Simulation summary

compound & symmetry & system & functional & cubic forces at classical thermal displacements percent of harmonic & four phonon percent of heat carrying phonons scattering & tunnelling percent of conductivity \\
\hline
langasite-type Ba$_3$Ga$_2$Ge$_4$O$_{14}$ & - & for T = 600 K & r²SCAN & 23 & 9 & 24 \\
rhombohedral Sr$_3$MgIrO$_6$ & R$\bar{3}$c & for T = 600 K & r²SCAN & 21 & 9 & 26 \\
Ba6Sc2W3O18 & R-3m & at 300 K & r²SCAN & 16 & 7 & 14 \\
rhombohedral RbTmS$_2$ & R$\bar{3}$m & for T = 300 K & r²SCAN+rVV10 & 20 & 12 & 1 \\
wurtzite boron monophosphide & - & for T = 600 K & r²SCAN & 14 & 5 & 0.00 \\
rhombohedral Tb$_7$MnI$_{12}$ & R$\bar{3}$ & for T = 300 K & r²SCAN+rVV10 & 21 & 8 & 13 \\
cubic NiInCr$_4$Se$_8$ & F$\bar{4}$3m & for T = 600 K & r²SCAN & 26 & 14 & 6 \\
MgTa2O6 & Pmn21 & at 300 K & r²SCAN & 13 & 6 & 10 \\
orthorhombic In$_4$AsP$_3$ & Amm2 & for T = 600 K & r²SCAN+rVV10 & 25 & 40 & 1 \\
orthorhombic BaSrMgSbAs & Cmc2$_1$ & for T = 600 K & r²SCAN+rVV10 & 26 & 10 & 12 \\
monoclinic LaGaSe$_2$ & Pm & for T = 300 K & r²SCAN+rVV10 & 17 & 6 & 2 \\
triclinic Li$_2$CuW$_2$O$_8$ & P$\bar{1}$ & for T = 600 K & r²SCAN & 22 & 15 & 23 \\